MnLi5 (Cmmm) by PBEsol+SOC (remark: not the ground state) -> mean density of states in a window of roughly ±0.2 eV centred on E$_{F}$ 0.704 states/eV per atom, highest spin magnetic moment among all atomic sites 4.079 μ_B, magnitude of the largest atomic orbital magnetic moment 0.028 μ_B